DFT results

| formula | space group | system | functional | remark | result |
|---|---|---|---|---|---|
| Nb₂Cr₂CN | No. 99 | -1.5% biaxial strain in the (001) plane | DFT (LDA) | - | density of states N(E) averaged over approximately EF ± 0.2 eV 0.369 states/eV per atom; strain-induced change in total energy 11.49 meV/atom; direction-averaged in-plane stress σip (positive for tension) -11.75 GPa |
| WZrS4 | P-6m2 | +3% biaxial strain in the (0001) plane | DFT (LDA) | doubtful: the k-mesh, or the interpolation on it, may be too coarse | density of states N(E) averaged over approximately EF ± 0.2 eV 0.197 states/eV per atom |
| Hf₂TaS₅Se | No. 156 | +3% uniaxial strain along [1-100], other dimensions held | DFT-PBE | - | density of states N(E) averaged over approximately EF ± 0.2 eV 0.280 states/eV per atom |
| Au4SnSb | R3 | at 4 GPa | DFT-r2SCAN | - | density of states N(E) averaged over approximately EF ± 0.2 eV 0.351 states/eV per atom |
| Cu3F2Br4 | I4/mmm | - | DFT-PBEsol | - | density of states N(E) averaged over approximately EF ± 0.2 eV 0.653 states/eV per atom |
| CdSnP₂ | No. 160 | -2.4% uniaxial strain along [1-100] | PBE+D3(BJ) | - | density of states N(E) averaged over approximately EF ± 0.2 eV 0.124 states/eV per atom |
| θ-Al₂Cu | - | +1% biaxial strain in the (001) plane | DFT-PBEsol | doubtful: the k-mesh, or the interpolation on it, may be too coarse | density of states N(E) averaged over approximately EF ± 0.2 eV 0.331 states/eV per atom |
| Co4GeSi | P-6m2 | - | DFT-r2SCAN | - | density of states N(E) averaged over approximately EF ± 0.2 eV 0.812 states/eV per atom |
| BaIn2Al2 | Imm2 | +3.6% biaxial strain in the (001) plane | DFT-PBE | - | density of states N(E) averaged over approximately EF ± 0.2 eV 0.348 states/eV per atom |
| GaSn₄ | No. 68 | - | DFT-PBEsol | doubtful | density of states N(E) averaged over approximately EF ± 0.2 eV 0.551 states/eV per atom |
| Ni₃Zn | No. 221 | on the lattice of Ni3Si | optB88-vdW | - | density of states N(E) averaged over approximately EF ± 0.2 eV 1.003 states/eV per atom; mean carrier speed at the Fermi energy 2.553 10⁵ m/s; spin polarisation near the Fermi level -34.48 %; largest local magnetic moment (spin contribution) 0.411 μ_B |
| CrNi3Tl2Se4 | P-4m2 | +0.5% uniaxial strain along [001] | DFT-PBE | - | density of states N(E) averaged over approximately EF ± 0.2 eV 0.933 states/eV per atom; spin polarisation near the Fermi level 41.12 %; largest local magnetic moment (spin contribution) 2.792 μ_B |
| VWN₂ | No. 44 | -1% biaxial strain in the (010) plane | rev-vdW-DF2 | - | density of states N(E) averaged over approximately EF ± 0.2 eV 0.485 states/eV per atom; mean carrier speed at the Fermi energy 4.205 10⁵ m/s |
| BaAlGe | P-6m2 | - | PBEsol+D3(BJ) | - | density of states N(E) averaged over approximately EF ± 0.2 eV 0.564 states/eV per atom; mean carrier speed at the Fermi energy 4.327 10⁵ m/s; polycrystalline shear modulus in the Voigt-Reuss-Hill approximation 39.76 GPa; Young's modulus (Voigt–Reuss–Hill average) 95.09 GPa; elastic tensor component C11 119.4 GPa; elastic tensor component C12 34.76 GPa |
| FePt2 | P-3m1 | - | MS2 | - | density of states N(E) averaged over approximately EF ± 0.2 eV 0.712 states/eV per atom; mean carrier speed at the Fermi energy 5.414 10⁵ m/s; spin polarisation near the Fermi level -35.10 %; largest local magnetic moment (spin contribution) 3.167 μ_B |
| ZrTaSi2 | Pmmm | - | revPBE | - | density of states N(E) averaged over approximately EF ± 0.2 eV 0.495 states/eV per atom; mean carrier speed at the Fermi energy 5.829 10⁵ m/s |